isolated Nb adatom at the B-type step (triangular microfacet) on Ir(111) by PBEsol -> relative energy of the lower-edge step site (terrace = 0) -1.002 eV
isolated Sb adatom at the A-type step (square microfacet) of Ru(0001) by RPBE -> relative energy of the lower-edge step site (terrace = 0) -0.912 eV
isolated Pd adatom at the A-type step (square microfacet) of Rh(111) by PBEsol -> relative energy of the lower-edge step site (terrace = 0) -0.962 eV